formula & symmetry & method & result \\
\hline
Hf4GaP & P4/mcc & r2SCAN meta-GGA & shortest Ga–Ga distance 2.62 Å; shortest P–P distance 2.62 Å; first-neighbor distance r(Hf–P) 2.74 Å \\
Cs$_{2}$AgPuCl$_{6}$ & Fm$\bar{3}$m & r²SCAN+rVV10 & first-neighbor distance r(Ag–Cl) 2.69 Å; first-neighbor distance r(Pu–Cl) 2.69 Å; first-neighbor distance r(Cs–Cl) 3.80 Å \\
La$_{2}$IBr$_{2}$ & C2/m & r²SCAN+rVV10 & first-neighbor distance r(La–Br) 3.03 Å; first-neighbor distance r(La–I) 3.26 Å \\
Hf$_{5}$B$_{6}$ & Cmmm & r2SCAN meta-GGA & shortest B–B distance 1.83 Å; first-neighbor distance r(Hf–B) 2.48 Å \\
C$_{13}$H$_{13}$F$_{2}$NO$_{5}$ & P$\bar{1}$ & r²SCAN+rVV10 & first-neighbor distance r(C–H) 1.08 Å; first-neighbor distance r(C–O) 1.21 Å; first-neighbor distance r(O–N) 1.23 Å; first-neighbor distance r(C–F) 1.36 Å; shortest C–C distance 1.37 Å \\
CoPd$_{9}$Zn$_{2}$ & P4/mmm & r2SCAN meta-GGA & first-neighbor distance r(Co–Pd) 2.72 Å; shortest Pd–Pd distance 2.72 Å; first-neighbor distance r(Pd–Zn) 2.72 Å \\
Sr$_{3}$Rh$_{2}$Pd$_{2}$As$_{4}$ & P$\bar{3}$m1 & r2SCAN meta-GGA & first-neighbor distance r(Rh–As) 2.38 Å; first-neighbor distance r(Pd–As) 2.43 Å; first-neighbor distance r(Sr–As) 3.23 Å; first-neighbor distance r(Sr–Pd) 3.28 Å \\
Ba$_{2}$Zn$_{5}$Sn & Cmcm & r2SCAN meta-GGA & shortest Zn–Zn distance 2.61 Å; first-neighbor distance r(Zn–Sn) 2.77 Å; first-neighbor distance r(Ba–Zn) 3.31 Å \\
Ba$_{2}$SrGaO & P4/mmm & r²SCAN+rVV10 & first-neighbor distance r(Sr–O) 2.49 Å; first-neighbor distance r(Ba–O) 2.74 Å; first-neighbor distance r(Ba–Ga) 3.70 Å \\
SrEuCmNbO$_{6}$ & P$\bar{1}$ & r2SCAN meta-GGA & first-neighbor distance r(Nb–O) 2.00 Å; minimum Cm–O interatomic distance 2.32 Å; first-neighbor distance r(Eu–O) 2.46 Å; first-neighbor distance r(Sr–O) 2.48 Å \\
Tl3Ce3US8 & R-3m & r²SCAN+rVV10 & first-neighbor distance r(U–S) 2.73 Å; first-neighbor distance r(Ce–S) 2.84 Å; first-neighbor distance r(Tl–S) 3.24 Å \\
LaY$_{2}$Co & Cmcm & r2SCAN meta-GGA & first-neighbor distance r(La–Co) 2.62 Å; first-neighbor distance r(Y–Co) 2.84 Å \\
KNaMgO$_{2}$ & C2/c & r2SCAN meta-GGA & first-neighbor distance r(Mg–O) 1.97 Å; first-neighbor distance r(Na–O) 2.26 Å; first-neighbor distance r(K–O) 2.77 Å \\
CaRh$_{3}$ZnGa & P$\bar{6}$m2 & r2SCAN meta-GGA & first-neighbor distance r(Rh–Zn) 2.50 Å; first-neighbor distance r(Rh–Ga) 2.51 Å; first-neighbor distance r(Ca–Zn) 3.18 Å \\
Cs$_{2}$ClF & R$\bar{3}$m & r²SCAN+rVV10 & first-neighbor distance r(Cs–F) 3.03 Å; first-neighbor distance r(Cs–Cl) 3.40 Å \\
FeNi$_{2}$Cu & R$\bar{3}$m & r2SCAN meta-GGA & first-neighbor distance r(Fe–Ni) 2.48 Å; shortest Cu–Cu distance 2.50 Å \\
Sr$_{2}$LaAu$_{2}$ & P4/mbm & r2SCAN meta-GGA & shortest Au–Au distance 3.11 Å; first-neighbor distance r(La–Au) 3.19 Å; first-neighbor distance r(Sr–Au) 3.31 Å \\
Ca$_{2}$TiIr$_{3}$ & P6$_{3}$/mmc & r2SCAN meta-GGA & first-neighbor distance r(Ti–Ir) 2.60 Å; shortest Ca–Ca distance 2.89 Å \\
C$_{8}$H$_{24}$AsGaSi$_{2}$ & P$\bar{1}$ & r²SCAN+rVV10 & first-neighbor distance r(C–H) 1.09 Å; first-neighbor distance r(Si–C) 1.87 Å; first-neighbor distance r(Ga–C) 1.97 Å; first-neighbor distance r(Si–As) 2.35 Å \\
Cs3Ca2US6 & C2/m & r²SCAN+rVV10 & first-neighbor distance r(U–S) 2.64 Å; first-neighbor distance r(Ca–S) 2.85 Å; first-neighbor distance r(Cs–S) 3.42 Å \\
Ta$_{4}$Nb$_{3}$Mo$_{4}$ & C2/m & r2SCAN meta-GGA & first-neighbor distance r(Nb–Mo) 2.75 Å; first-neighbor distance r(Ta–Mo) 2.76 Å \\
BaTeS3 & Pna21 & r²SCAN+rVV10 & first-neighbor distance r(Te–S) 2.37 Å; first-neighbor distance r(Ba–S) 3.19 Å \\
Rb3Ge2Br7 & P21/c & r²SCAN+rVV10 & first-neighbor distance r(Ge–Br) 2.52 Å; first-neighbor distance r(Rb–Br) 3.35 Å \\
C$_{8}$H$_{11}$N$_{5}$O$_{4}$ & P$\bar{1}$ & r²SCAN+rVV10 & first-neighbor distance r(H–N) 1.01 Å; first-neighbor distance r(H–O) 1.05 Å; first-neighbor distance r(C–H) 1.08 Å; first-neighbor distance r(C–O) 1.23 Å; first-neighbor distance r(C–N) 1.31 Å \\
Sr$_{3}$ScHf$_{2}$As$_{6}$ & C2/m & r²SCAN+rVV10 & first-neighbor distance r(Hf–As) 2.74 Å; first-neighbor distance r(Sc–As) 2.77 Å; first-neighbor distance r(Sr–As) 3.07 Å \\
NaCl-type terbium mononitride & - & r2SCAN meta-GGA & first-neighbor distance r(Tb–N) 2.46 Å \\
Ba$_{3}$Pt$_{2}$Zn$_{4}$ & C2/m & r2SCAN meta-GGA & first-neighbor distance r(Pt–Zn) 2.55 Å; first-neighbor distance r(Ba–Zn) 3.39 Å; first-neighbor distance r(Ba–Pt) 3.41 Å \\
La4CmN5 & I4 & r2SCAN meta-GGA & minimum Cm–N interatomic distance 2.29 Å; first-neighbor distance r(La–N) 2.49 Å \\
Cu$_{2}$CrO$_{4}$ & I4$_{1}$/amd & r²SCAN+U & first-neighbor distance r(Cr–O) 1.77 Å; first-neighbor distance r(Cu–O) 1.96 Å \\
ThOI & R$\bar{3}$m & r²SCAN+rVV10 & first-neighbor distance r(Th–O) 2.33 Å; first-neighbor distance r(Th–I) 3.31 Å \\
FeCl$_{2}$F$_{2}$ & Cmmm & r²SCAN+U+rVV10 & first-neighbor distance r(Fe–F) 1.93 Å; first-neighbor distance r(Fe–Cl) 2.40 Å \\
Ba2YMn3O8 & No. 123 & r²SCAN+U & first-neighbor distance r(Mn–O) 1.96 Å; first-neighbor distance r(Y–O) 2.41 Å; first-neighbor distance r(Ba–O) 2.74 Å \\